CaAu2GaGe [P4/nmm], (100) surface, 4.3 Å film by DFT-r2SCAN (remark: doubtful) -> D(E) averaged from about 0.2 eV below to about 0.2 eV above E_F 0.379 states/eV per atom
(101)-oriented SrNi4Ga2 surface [I4/mcm], 10.5 Å film by r²SCAN+rVV10 -> D(E) averaged from about 0.2 eV below to about 0.2 eV above E_F 0.719 states/eV per atom